DFT results

Q: What does r²SCAN+rVV10 give for CF₂ adsorbed on clean cubic TaN(100) (distorted) (molecular adsorption, coverage 0.65 nm⁻²) (remark: the thin slab distorts; the surface is metastable, as it has a lower form; at best metastable, as a reacted form is lower in r2SCAN+rVV10)?
A: The d_min(C_ads-Ta_surf) is 2.25 Å and the largest-magnitude change in C-F bond length on adsorption (signed) is 0.089 Å.